According to HSE06 on r2SCAN geometries, an O atom (bonded to 1 In and 2 Ga; 1.84 Å from the defect) at interstitial H (charge +1; as a hydroxyl; nearest metals Ga at 2.3 Å, Ga at 2.4 Å, In at 2.6 Å, Ga at 3.0 Å and Ga at 3.0 Å) in InGaZnO₄ (amorphous, quench rate = 3 K/ps) (remark: such values missed their lab check; a learned potential made the glass) has a ¹⁷O quadrupole coupling C_Q (eQV_zz/h) of 5.21 MHz.